First-principles data

An isolated 0.4 nm thick (111) slab of Ni (nickel) (Fm$\bar{3}$m, #225) (2-layer slab) was studied in r2SCAN on rescaled PBEsol geometries (remark: not checked against measurements), where its excess energy over the bulk crystal (0 K) equals 0.694 eV/atom and its excess energy per nominal surface area (0 K) equals 2.12 J/m².
Within rev-vdW-DF2, the band of the Mo-C stretch of CH2 bonded to C and Mo (one mode per cell) at the reacting site after the step O-MoCl4* + AlEt3 → O-MoEtCl3* + AlEt2Cl (earlier: MoCl5 binds at O-H and loses Cl as HCl) on α-cristobalite SiO$_2$(101) with a single-silanol density of 4.9 nm⁻² (A$_{cell}$ = 1.6 nm²) (remark: such values missed their lab check in r2SCAN+rVV10; the product may have lower forms) is found to have a harmonic wavenumber of 509 cm-1.